When the V_N–O complex in N5 Ta4 (space group I4/m, #87) (most stable N vacancy site, O with 5 Ta and 1 N neighbors) is calculated with r²SCAN (remark: rough, from a coarse k-mesh), the relaxation volume ΔV_rel is 1.9 Å³.